DFT results

Q: What does PBEsol give for palladium gold tin antimonide (PdAuSn₄Sb₄) [#21] (+2.4% uniaxial strain along [010])?
A: The cell parameter a is 6.388 Å, the unit-cell edge length b is 12.07 Å, the lattice parameter c is 6.475 Å, the calculated density is 8.416 g/cm3, the nearest-neighbor distance averaged over all atoms is 2.820 Å and the d_min(Au–first shell) is 2.891 Å.